DFT results

InGaZnO4 (amorphous, quench rate = 270 K/ps), In atom (bonded to 6 O; 2.52 Å from the defect) at interstitial H (charge -1; as a hydroxyl; nearest metals Zn at 2.2 Å, Zn at 2.3 Å, In at 2.5 Å, In at 2.6 Å and In at 2.7 Å) by HSE06 on r2SCAN geometries (remark: such values missed their lab check, which had only other elements; a learned potential made the glass; metals trap two of the electrons, and in HSE06 such forms are almost never as stable as charge +1; includes a lasting rearrangement of the glass; the sign means little, as η is near 1) => ¹¹⁵In C_Q -106 MHz